First-principles data

Bi2S2Se (Immm) / DFT (PBEsol) / S-wave velocity of the polycrystalline material: 1.411 km/s / elastic-constant Debye temperature TD: 153.0 K
InAl2BN4 (P-42m), +3.6% uniaxial deformation along [001], cell otherwise fixed / DD-PBE0 / calculated VBM–CBM gap: 3.3 eV